Computed values

DFT (r2SCAN) gives tetragonal Pt$_7$InGe$_2$Bi$_2$ (space group I4/mmm) a ρ × λ (worst axis) of 27.1 ×10⁻¹⁶ Ω m².
DFT (r2SCAN) predicts that orthorhombic Mn$_4$AuZnN$_2$ (space group Amm2) has a ρ × λ (worst axis) of 97.1 ×10⁻¹⁶ Ω m².
DFT (r2SCAN) gives tetragonal PdAuZnAl (space group P4mm) a ρ × λ (worst axis) of 8.98 ×10⁻¹⁶ Ω m².
DFT (r2SCAN) gives YPt3Al5 (space group Pnma) a ρ × λ (worst axis) of 37.3 ×10⁻¹⁶ Ω m².